{"compound": "oxygen at the [1-10] tilt Σ11 (113) symmetric coincidence-site-lattice grain boundary in FCC Ir", "system": "one solute atom per 0.86 nm²", "method": "RPBE", "remark": "only its sign in r2SCAN was checked against measurements", "solute-induced change in the work of separation per solute atom in the Rice-Wang model, lowest-energy site on either fracture surface (negative = embrittling) [eV]": -3.73}
{"compound": "Mn substituting for Al at the (112)[1-10] symmetric tilt grain boundary in θ-CuAl2", "system": "one solute atom per 0.83 nm²", "method": "r2SCAN", "remark": "not checked against measurements; the fracture surfaces are metastable", "solute-induced change in the work of separation per solute atom in the Rice-Wang model, lowest-energy site on either fracture surface (negative = embrittling) [eV]": 0.32, "ΔW_sep (solute at its lowest-energy fracture-surface site) [J/m^2]": 0.06, "energy to transfer the solute from a substitutional site in bulk CuAl2 to its most stable site on either fracture surface [eV]": -0.14}
{"compound": "Zn-doped Σ19 (116)[1-10] symmetric tilt grain boundary in bcc Mo", "system": "one solute atom per 0.61 nm²", "method": "RPBE", "remark": "only its sign in r2SCAN was checked against measurements", "solute-induced change in the work of separation per solute atom in the Rice-Wang model, lowest-energy site on either fracture surface (negative = embrittling) [eV]": -0.93}
{"compound": "Ta at the Σ9 symmetric tilt grain boundary with [1-10] tilt axis and (221) habit plane in fcc Cu", "system": "one solute atom per 0.77 nm²", "method": "r2SCAN", "remark": "only its sign was checked against measurements", "solute-induced change in the work of separation per solute atom in the Rice-Wang model, lowest-energy site on either fracture surface (negative = embrittling) [eV]": -0.02, "ΔW_sep (solute at its lowest-energy fracture-surface site) [J/m^2]": 0.00}